r2SCAN run on SrMo2O6 [Pmma] finished: theoretical minimum direct band gap = 0.79 eV
r2SCAN run on Fe5Al8 [I-43m] finished: E_f = -0.21 eV per atom